{"compound": "amorphous InGaZnO₄ quenched at 270 K/ps", "system": "O atom (neighbours Zn at 1.89 Å (which has 4 O), Zn at 1.90 Å (4 O), Zn at 1.99 Å (4 O), Zn at 2.10 Å (5 O)), defect-free, melt-quenched sample 6, broadened by 1 eV, energy scale aligned to the experimental peak of ZnO", "method": "LAK with a full core hole on r²SCAN geometries", "remark": "not checked against measurements; a learned potential made the glass", "oxygen K-edge photoabsorption cross section at peak 1 of 3 [Mb]": 0.69, "oxygen K-edge photoabsorption cross section at peak 2 of 3 [Mb]": 1.05, "oxygen K-edge X-ray absorption cross section at peak 3 of 3 [Mb]": 0.50}
{"compound": "fluorinated monoclinic HfO2(-111), with 18.3 F per nm²", "system": "surface Hf atom (bonded to 4 F and O, and to N of the adsorbate; 0.1 Å above the adsorbate-free surface's top heavy atom) beside intact adsorbed Hf(NEtMe)4, coverage 0.76 per nm²", "method": "r²SCAN+rVV10", "remark": "the surface is metastable, as it has a lower form; a bond of the surface opens", "minimum Hf–F bond length [Å]": 1.90, "maximum Hf–F bond length [Å]": 2.17, "d_Hf-O [Å]": 2.09, "r(Hf_surf–N_ads) [Å]": 2.13}
{"compound": "TiTaN2", "space_group": "I41/amd", "system": "interstitial F, under 1 bar of F2, if no compound forms", "method": "r²SCAN+rVV10 on rescaled r²SCAN geometries", "remark": "not checked against measurements; the real crystal is probably full of vacancies, unlike this ideal one", "log₁₀ solubility of F (F/host atomic ratio) at 100 °C": -20.1, "log₁₀ solubility of F (F/host atomic ratio) at 400 °C": -13.0, "log₁₀ solubility of F (F/host atomic ratio) at 800 °C": -9.6}
{"compound": "ordered inverse spinel zinc orthostannate", "space_group": "P4₁22, no. 91", "system": "Fᵢ, chemical potentials referenced to the elemental phases", "method": "r²SCAN with HSE06 band edges", "remark": "a lower state may be missing; not checked against measurements", "defect formation energy at mid-gap [eV]": 0.29, "ground-state defect charge for EF − EV = Eg/2 [e]": -1}
{"compound": "orthorhombic antimony selenide", "space_group": "Pnma, no. 62", "system": "Pdᵢ", "method": "r²SCAN+rVV10 with HSE06 band edges", "remark": "a lower state may be missing; such peaks were too low in GaN", "emission peak energy for radiative hole capture in charge state -2 [eV]": 0.56}
{"compound": "Si_2Ge≡Ge• dangling bond with added F, near the SiO₂/relaxed Si₀.₅Ge₀.₅(001) interface", "system": "located in Si₀.₅Ge₀.₅, interface 1 at a distance of 0.9 Å", "method": "HSE06", "remark": "one site in one model; the site was built around H, so may be tight; a lower structure may be missing; not checked against measurements", "defect passivation energy with a reservoir of F₂ molecules and a mid-gap Fermi level in Si₀.₅Ge₀.₅ (negative for an exothermic reaction) [eV]": -3.91, "ΔE_pass for HF → 1/2 H₂ passivation (exothermic < 0), EF at midgap of Si₀.₅Ge₀.₅ [eV]": -1.00}
{"compound": "Cu(CH3CH(CH3)NC(CH2)NCH(CH3)CH3) adsorbed on Al/Cu-terminated η2-CuAl(001) (axes b < c < a)", "method": "RPBE//rev-vdW-DF2", "remark": "the same calculation in rev-vdW-DF2 missed its lab check", "ΔEf [Cu(s), CH₄(g), NH₃(g), H₂(g) reference] [eV]": 8.73}
{"compound": "h-BN", "space_group": "P63/mmc", "system": "B on N's site next to Mg on B's site, at the measured lattice, charge +3, atom: Mg with 3 N at 2.11 to 2.19 Å and 4 B at 2.36 to 2.57 Å, part of the defect", "method": "HSE06 ΔSCF on r²SCAN geometries", "remark": "such values missed their lab check, which had only other elements; the frozen core may make Mg's shifts 10 to 20% too large", "Mg 2p core-level binding energy shift relative to substitutional Mg on the B site in charge state -1 [eV]": 7.27}
{"compound": "4H-silicon carbide", "space_group": "P6₃mc, no. 186", "system": "La_C, 4H, La on the C(h) site, relaxed off-center, q = +2, 1 unpaired electron, 1×10²⁰ cm⁻³, no free-carrier scattering", "method": "r²SCAN + T-matrix and Boltzmann transport", "remark": "this method missed its lab check on dopants that give free carriers; the defect's scattering is probably a little low; leaves out scattering by the defect's spin or reorientation", "average inverse relaxation time for phonon-defect scattering at 2 THz (force-constant change ΔK only) [ns⁻¹]": 0.44, "average inverse relaxation time for phonon-defect scattering at 3 THz (force-constant change ΔK only) [ns⁻¹]": 2.6, "average inverse relaxation time for phonon-defect scattering at 4 THz (force-constant change ΔK only) [ns⁻¹]": 11, "average inverse relaxation time for phonon-defect scattering at 6 THz (force-constant change ΔK only) [ns⁻¹]": 170, "average inverse relaxation time for phonon-defect scattering at 8 THz (force-constant change ΔK only) [ns⁻¹]": 230, "average inverse relaxation time for phonon-defect scattering at 12 THz (force-constant change ΔK only) [ns⁻¹]": 180}
{"compound": "amorphous phase of In-Ga-Zn-O with 5:1:6 cation stoichiometry", "system": "In atom (with a share of the trapped electrons; neighbours O at 2.11, 2.14, 2.23 and 2.51 Å; nearest metal Zn at 2.83 Å; 1.56 Å from the defect) at an O vacancy with one H 3.3 Å away (charge -1; as H on metal; the missing O was bonded to 2 In and 2 Zn; the metals nearest to the vacant site are In at 1.6 Å, Zn at 1.8 Å, Zn at 2.0 Å, Zn at 2.3 Å and Zn at 3.6 Å)", "method": "LAK ΔSCF on r²SCAN geometries", "remark": "not checked against measurements; a learned potential made the glass; it may ionize in a larger cell; metals trap two of the electrons, and in HSE06 such forms are almost never as stable as charge +1; without the cell's charged background, about 0.2 eV higher per unit of positive charge", "In 3d BE shift vs. mean In BE of the defect-free film [eV]": -0.36}
{"compound": "oxygen–nitrogen-vacancy complex in the vicinity of the Si(001)–Si₃N₄ interface", "system": "2.1 angstroms inside the Si₃N₄ (amorphous) from interface 1", "method": "HSE06", "remark": "one site in one model; not checked against measurements", "binding energy of O relative to a free O atom (positive if bound), charge state 0 before and after binding [eV]": 7.56}
{"compound": "gas-phase protolysis Pt(CH3)2(cod) + CH3SH → Pt(CH3S)(CH3)(cod) + CH4", "system": "cod: 1,5-cyclooctadiene", "method": "ωB97M-V//ωB97X-D3(BJ)", "remark": "this method missed its lab check on transition metals' reaction enthalpies", "ΔH of reaction at 298 K [kJ mol⁻¹]": -101.4, "Gibbs free energy of the products relative to the reactants at 100 °C and 1 bar [kJ mol⁻¹]": -88.0, "Gibbs free energy of the products relative to the reactants at 200 °C and 1 bar [kJ mol⁻¹]": -84.0, "Gibbs free energy of the products relative to the reactants at 300 °C and 1 bar [kJ mol⁻¹]": -79.9, "Gibbs free energy of the products relative to the reactants at 400 °C and 1 bar [kJ mol⁻¹]": -75.7}
{"compound": "a bilayer of HfSSe (Se-Hf-S from the bottom) on GaSe midway between AbbA BcA and AbbA CaB stacking", "system": "sites lettered from the bottom, anions in capitals, strained to a common lattice", "method": "HSE06-D3(BJ) on r²SCAN+rVV10 geometries", "remark": "not checked against measurements; sensitive to the layer spacing, which this method didn't relax", "interlayer sliding energy relative to the AbbA BcA registry [meV per unit cell]": 27.51}
{"compound": "amorphous Ga-Zn oxide (Ga:Zn = 1:5)", "system": "O atom (neighbours Ga at 1.79 Å (which has 4 O), Zn at 1.92 Å (4 O), Zn at 1.93 Å (4 O)), defect-free, quenched sample 2, 1 eV broadening, energy scale calibrated to ZnO's measured peak", "method": "r²SCAN with a full core hole", "remark": "not checked against measurements; a learned potential made the glass", "oxygen K-edge photoabsorption cross section at peak 1 of 2 [Mb]": 1.10, "oxygen K-edge photoabsorption cross section at peak 2 of 2 [Mb]": 0.44}
{"compound": "amorphous Ga-Zn mixed oxide with a molar Ga-to-Zn ratio of 2:1", "system": "Zn atom (with a share of the trapped electrons; neighbours O at 2.01, 2.10 and 2.11 Å; nearest metal Ga at 2.40 Å; 1.58 Å from the defect) at an O vacancy with one H 2.5 Å away (charge -1; as H on metal; the missing O was bonded to 2 Ga and 2 Zn; the metals nearest to the vacant site are Zn at 1.6 Å, Ga at 2.1 Å, Ga at 2.2 Å, Zn at 2.4 Å and Ga at 3.6 Å)", "method": "LAK ΔSCF on r²SCAN geometries", "remark": "not checked against measurements; a learned potential made the glass; metals trap two of the electrons; without the cell's charged background, about 0.2 eV higher per unit of positive charge", "Zn 2p BE shift vs. mean Zn BE of the defect-free film [eV]": -0.10}
{"compound": "silicon-rich hydrogenated amorphous silicon nitride (SiN:H) with 13% H (modelled as Si52N56H16)", "system": "one N2 molecule, at one cell's bottleneck, in a ring of 8 Si and 6 N atoms, centred 1.22 Å from the nearest atom of the undisturbed glass, closest contact N to H 2.03 Å", "method": "rev-vdW-DF2 on r²SCAN+rVV10 geometries", "remark": "not checked against measurements; the glass is a bond-switching model; for the intact gas, which may also react with the glass", "permeation energy barrier ΔE_perm (top of the easiest pathway through the glass, with the free gas as zero) [eV]": 3.10, "percolation barrier for diffusion through the glass, measured from the deepest site [eV]": 3.06}